First-principles data

double perovskite barium magnesium tungstate, Co<sub>Mg</sub> defect by hybrid DFT (HSE06) => transition level above valence band (+3/+2) 0.50 eV, transition level below conduction band (+3/+2) 3.82 eV, transition level above valence band (+2/+1) 0.60 eV, transition level below conduction band (+2/+1) 3.72 eV, transition level above valence band (+1/0) 1.33 eV, transition level below conduction band (+1/0) 2.98 eV